HfTl [Cmcm], (021) surface plane | GGA-PBEsol | E_surf 0.95 J/m^2